First-principles data

monoclinic Mg$_{2}$CdZnO$_{4}$ (space group No. 6), +1.6% (001) biaxial strain by HSE06@PBE -> theoretical band-gap energy 2.65 eV
La3Mn5ZrO14 (space group P321) by PBE+U -> net magnetic moment μ 0.87 μB per atom
trigonal HfMoCN (space group No. 156) by PBE -> bulk resistivity × MFP, basal plane 11.42 10⁻¹⁶ Ω m², product of resistivity and electron mean free path along the c direction 124.1 10⁻¹⁶ Ω m²
Fe4Co3Ni (space group P4/mmm) by PBEsol -> net magnetic moment μ 2.13 μB per atom